Simulation summary

monoclinic Pb4O2SBr2(010) surface (C2/m, #12), d_slab = 8.1 Å by HSE06 → calculated band-gap energy 2.88 eV
orthorhombic La4PdAg3 (Pmm2, #25), neutral Ag-on-La antisite defect (next to 3 Ag and 4 Pd), 32 atoms per supercell by HISS → D(E) averaged from about 0.4 eV below to about 0.4 eV above EF 0.729 states/eV per atom